DFT results

Calculations on CH3C(O)NCH adsorbed on Ni(111) with rev-vdW-DF2 yield a shortest C-Ni distance (adsorbate C, surface Ni) of 1.85 angstrom, a shortest N-Ni distance (adsorbate N, surface Ni) of 1.96 angstrom, a shortest O-Ni distance (adsorbate O, surface Ni) of 2.04 angstrom, a max. C-H bond length (adsorbate) of 1.10 angstrom, a length of the C–N bond in the adsorbed state of 1.38 angstrom and a C-C bond length of the adsorbed species of 1.49 angstrom.